{"formula": "Ta", "sg": "Im-3m", "case": "jump of one solute Sn atom into a neighboring Ta vacancy, 2.86 Å jump with fractional vector 0.5, 0.5, 0.5", "xc": "GGA-PBEsol", "remark": "not checked against measurements", "migration energy E_m [eV]": 0.68}
{"formula": "low-density non-crystalline InGaZnO4 (mass density 5.24 g/cm³)", "case": "O atom (neighbours Ga at 1.89 Å (which has 4 O), Ga at 1.96 Å (4 O), Ga at 2.01 Å (4 O); 1.77 Å from the defect) at an O vacancy (charge +2; the missing O was bonded to 2 Ga and 1 Zn; nearest metals Ga at 1.8 Å, Ga at 2.0 Å, Zn at 2.3 Å, Zn at 3.0 Å and Zn at 3.7 Å), 1 eV broadening, energy scale calibrated to ZnO's measured peak", "xc": "r²SCAN with half a core hole", "remark": "such values missed their lab check; a learned potential made the glass; includes a lasting rearrangement of the glass", "O K-edge XANES onset energy at σ = 0.25 Mb [eV]": 532.56, "centroid energy of the O K-edge absorption spectrum between 528 and 548 eV [eV]": 538.71, "E_peak of the O K-edge absorption (single peak) [eV]": 534.7}
{"formula": "a parallel bilayer of WSe2 in AbA BcB stacking", "case": "at -2% biaxial strain, sites lettered from the bottom, anions in capitals", "xc": "optB86b-vdW", "remark": "not checked against measurements; sensitive to the choice of valence shells", "vertical separation between the closest atomic planes of neighboring layers [Å]": 3.238}
{"formula": "c-boron nitride", "case": "boron self-interstitial, charge +3, atom: B with 4 N at 1.52 Å and 6 B at 1.96 Å, part of the defect", "xc": "r²SCAN", "QTAIM atomic charge of B in the ground state [e]": 2.26, "change in B Bader charge relative to the perfect crystal [e]": 0.07}
{"formula": "polar Pca2₁ Hf0.5Zr0.5O2 containing Mg on 3.12% of cation sites together with compensating O-site vacancies on 1.56% of O sites", "case": "(001) film at -2% biaxial strain, one quasi-random Zr16Hf15MgO63 cell, uniform polarization reversal with oxygen crossing the cation planes, through Pbcm", "xc": "HSE06 on r²SCAN+rVV10 geometries", "calculated electronic band gap (at the transition state) [eV]": 5.05}
{"formula": "gas-phase dissociative electron attachment e⁻ + AlCl2(OiPr) → AlCl(OiPr)⁻ + Cl", "xc": "B2GP-PLYP-D3(BJ)//ωB97X-D3(BJ)", "remark": "not checked against measurements", "minimum energy thermochemically required for the reaction at 0 K [eV]": 3.09}
{"formula": "surface reaction CH3CH2CH2* → CH3CH2CH* + H* on the Si-terminated PtSi(011) surface (axes b < a < c)", "xc": "harmonic transition-state theory on optB88-vdW//rev-vdW-DF2", "remark": "the same calculation in rev-vdW-DF2 missed its lab check on barriers; the barrier may be too low, as DFT didn't follow the whole path", "log10 of the forward rate coefficient in s⁻¹ at 200 °C": -5.1, "log10 of the forward rate coefficient in s⁻¹ at 300 °C": -2.0, "log10 of the forward rate coefficient in s⁻¹ at 400 °C": 0.2, "log10 of the backward rate constant in site⁻¹ s⁻¹ at 300 °C and unit coverages": 4.4}
{"formula": "Si(001)-(2×1):H surface (termination intact outside the sites involved)", "case": "gain peak (mostly the Ge-H stretch of GeH bonded to Ge and two Si) in the infrared difference spectrum (after less before, reacting groups only, field normal to the surface, 20 cm-1 line width) of the step AsH3(g) → AsH2* + H* (at the two atoms of one dimer (bare Ge and bare Ge)), 2.4 nm² cell", "xc": "r²SCAN+rVV10", "remark": "not checked against measurements; this method's intensities are noisy on Si and Ge, and weak ones by twofold or more; the product may have lower forms", "IR band strength gained per cell, quoted for a single line with the same peak height [km/mol]": 22}
{"formula": "bixbyite In2O3", "sg": "Ia-3", "case": "Sn on In's site, on the 8a site with 6 O neighbours at a mean 2.18 Å, with the pure elements as reservoirs", "xc": "r²SCAN with HSE06 band edges", "remark": "not checked against measurements", "formation energy for E_F in the middle of the band gap [eV]": -1.37, "equilibrium charge state for a mid-gap Fermi level [e]": 1}
{"formula": "H-covered GaP(001), 2×2 reconstructed", "case": "reaction H* → H(g) (desorption of a radical) at a surface P atom, one H on each dimer, 1.18 nm² cell", "xc": "HSE06-D3(BJ)//r²SCAN+rVV10", "remark": "not checked against measurements", "E_des [eV]": 3.47}
{"formula": "gas-phase reaction BiPh3 + H2O → BiPh2(OH) + C6H6", "xc": "CCSD(T)//PBE0-D3(BJ)", "remark": "not checked against measurements", "ΔH_298K for the reaction [kJ/mol]": -14.3}
{"formula": "rhombohedral lanthanum aluminium oxide", "sg": "R-3c, no. 167", "case": "nitrogen–vacancy complex (N_O–V_La), charge +2, C1 symmetry, local vibrational mode: the 2nd highest of 3 found about its light atoms, an asymmetric O-N-O stretch", "xc": "r²SCAN", "remark": "the structure may be metastable in r2SCAN; further local modes may be missing", "fractional contribution of the defect's nitrogen atom to the kinetic energy of the mode": 0.61, "normalized kinetic energy distribution (KED) weight in the mode for a neighboring O atom 1.29 Å away from the defect's N": 0.20, "normalized kinetic energy distribution (KED) weight in the mode for a neighboring O atom 1.28 Å away from the defect's N": 0.15, "angle between the c axis and the displacement of the defect N atom [degrees]": 36}
{"formula": "dissociative electron capture by gaseous VOBr to give VBr + O⁻", "xc": "PBE0-D3(BJ)//ωB97X-D3(BJ)", "remark": "not checked against measurements", "minimum energy thermochemically required for the reaction at 0 K [eV]": 4.83}
{"formula": "alpha-germanium", "case": "substitutional manganese atom, net spin 4 μB at charge -1 and 5 μB at charge -2", "xc": "HISS", "remark": "such values missed their lab check", "classical (Franck-Condon) emission energy for radiative electron capture at charge -1 [eV]": 0.53, "vertical photoionisation energy for electron release from charge state -2 [eV]": 0.68, "vertical transition energy for radiative hole capture, initial charge state -2 [eV]": 0.38, "E_abs for hole photoemission to the valence band from q = -1 (vertical) [eV]": 0.53}
{"formula": "OH-terminated amorphous Al2O3 (7.2 OH nm⁻²)", "case": "reaction C6H6O3P* + H* → PhPO3H2 at a full inhibitor layer of phenylphosphonic acid (bound by PhPO3H2 + OH* → PC6H6O3* + H2O; 3.6 per nm²), 1.11 nm² cell", "xc": "transition-state theory on HSE06-D3(BJ)//r²SCAN+rVV10", "remark": "r2SCAN+rVV10 missed its lab check on layers' densities and losses; one patch of a glass that a learned potential made; the saddle may be that of another motion; the slab has a lower form; with estimated vibrations", "log10 of the forward rate constant in s⁻¹ at 250 °C": -2.3}
{"formula": "free-standing (01-11) film of 6 cation layers cut from hexagonal (P-3m1) La2O3", "case": "indexed on a 3.9 × 3.9 × 6.1 Å cell, 2×1 cell, with 1 × (O replaced by 2 F) on each face per 55 Å² cell", "xc": "r²SCAN+rVV10", "remark": "not checked against measurements", "average metal–fluorine bond distance for surface F bonded to 2 cations [Å]": 2.38, "average net atomic charge (Bader) of surface fluorine with 2 cation neighbors [e]": -0.81, "average metal–fluorine bond distance for surface F bonded to 3 cations [Å]": 2.54, "average net atomic charge (Bader) of surface fluorine with 3 cation neighbors [e]": -0.84, "average metal–oxygen bond distance for surface O bonded to 3 cations [Å]": 2.38, "average net atomic charge (Bader) of surface oxygen with 3 cation neighbors [e]": -1.37}